Relaxed structures from a DFT study of the reaction SiH2* → SiH* + H* (decomposition of an adsorbed fragment; the group's H moves to a surface Si atom that is two bonds from its site) bridging the two atoms of one dimer (Si and Si) on otherwise clean Si(001)-2×1, strained by +1.5% in its plane

They can include metastable forms and reference structures, such as a clean host or a free molecule. Learned potentials proposed many of the starting structures, and made any amorphous part.

A slab (H34Si113), relaxed in r2SCAN+rVV10 with the first 64 atoms held:
147
Lattice="15.6054 0 0 0 15.6054 0 0 0 25" pbc="T T F"
H 1.951 0.807 6
H 5.852 0.807 6
H 9.753 0.807 6
H 13.655 0.807 6
H 1.951 3.094 6
H 5.852 3.094 6
H 9.753 3.094 6
H 13.655 3.094 6
H 1.951 4.708 6
H 5.852 4.708 6
H 9.753 4.708 6
H 13.655 4.708 6
H 1.951 6.996 6
H 5.852 6.996 6
H 9.753 6.996 6
H 13.655 6.996 6
H 1.951 8.61 6
H 5.852 8.61 6
H 9.753 8.61 6
H 13.655 8.61 6
H 1.951 10.897 6
H 5.852 10.897 6
H 9.753 10.897 6
H 13.655 10.897 6
H 1.951 12.511 6
H 5.852 12.511 6
H 9.753 12.511 6
H 13.655 12.511 6
H 1.951 14.798 6
H 5.852 14.798 6
H 9.753 14.798 6
H 13.655 14.798 6
Si 1.951 1.951 6.955
Si 5.852 1.951 6.955
Si 9.753 1.951 6.955
Si 13.655 1.951 6.955
Si 1.951 5.852 6.955
Si 5.852 5.852 6.955
Si 9.753 5.852 6.955
Si 13.655 5.852 6.955
Si 1.951 9.753 6.955
Si 5.852 9.753 6.955
Si 9.753 9.753 6.955
Si 13.655 9.753 6.955
Si 1.951 13.655 6.955
Si 5.852 13.655 6.955
Si 9.753 13.655 6.955
Si 13.655 13.655 6.955
Si 0 1.951 8.3
Si 3.901 1.951 8.3
Si 7.803 1.951 8.3
Si 11.704 1.951 8.3
Si 0 5.852 8.3
Si 3.901 5.852 8.3
Si 7.803 5.852 8.3
Si 11.704 5.852 8.3
Si 0 9.753 8.3
Si 3.901 9.753 8.3
Si 7.803 9.753 8.3
Si 11.704 9.753 8.3
Si 0 13.655 8.3
Si 3.901 13.655 8.3
Si 7.803 13.655 8.3
Si 11.704 13.655 8.3
Si 3.952 0 9.633
Si 15.578 0.002 9.648
Si 3.928 3.898 9.646
Si 11.737 3.906 9.64
Si 15.558 3.9 9.63
Si 3.948 7.803 9.629
Si 7.777 7.804 9.639
Si 15.575 7.801 9.648
Si 3.928 11.706 9.647
Si 7.757 11.705 9.647
Si 11.732 11.702 9.636
Si 15.556 11.704 9.629
Si 7.77 15.603 9.639
Si 11.739 0 9.652
Si 7.772 3.903 9.656
Si 11.742 7.801 9.652
Si 1.976 0 10.879
Si 1.926 3.899 10.878
Si 9.766 3.919 10.909
Si 1.974 7.802 10.876
Si 9.753 7.811 10.903
Si 1.925 11.704 10.877
Si 9.75 11.7 10.885
Si 9.746 15.599 10.9
Si 13.662 0.005 11.094
Si 5.843 3.89 11.09
Si 13.652 3.899 11.07
Si 5.858 7.803 11.064
Si 13.663 7.796 11.097
Si 5.839 11.711 11.095
Si 13.647 11.702 11.064
Si 5.859 15.601 11.077
Si 1.952 1.949 12.188
Si 9.756 1.954 12.197
Si 1.948 5.851 12.182
Si 9.777 5.879 12.233
Si 1.948 9.753 12.183
Si 9.753 9.762 12.196
Si 9.728 13.639 12.197
Si 1.95 13.654 12.185
Si 5.851 1.935 12.486
Si 13.658 1.964 12.483
Si 13.657 5.83 12.482
Si 5.825 5.854 12.456
Si 5.838 9.745 12.465
Si 13.659 9.764 12.469
Si 13.667 13.646 12.465
Si 5.854 13.666 12.493
Si 3.785 1.841 13.715
Si 7.917 1.845 13.716
Si 0.116 2.057 13.712
Si 11.596 2.06 13.72
Si 0.116 5.743 13.709
Si 11.608 5.784 13.73
Si 7.871 5.882 13.694
Si 3.777 5.956 13.708
Si 3.781 9.648 13.708
Si 7.903 9.762 13.676
Si 11.59 9.771 13.68
Si 0.114 9.857 13.707
Si 0.117 13.546 13.709
Si 11.6 13.605 13.677
Si 7.922 13.707 13.72
Si 3.783 13.76 13.712
Si 0.984 -0.001 14.438
Si 10.69 0.02 14.43
Si 2.912 3.898 14.437
Si 8.816 3.88 14.446
Si 0.989 7.8 14.433
Si 2.905 11.704 14.434
Si 11.05 7.796 14.835
Si 8.533 11.714 14.828
Si 8.509 7.824 14.857
Si 10.927 11.691 14.901
Si 0.685 3.901 15.124
Si 11.035 3.914 15.096
Si 3.219 7.803 15.123
Si 0.676 11.7 15.126
Si 3.211 15.602 15.125
Si 8.474 15.589 15.084
H 11.458 11.713 16.293
Si 9.789 7.806 16.792
H 9.782 6.3 16.963
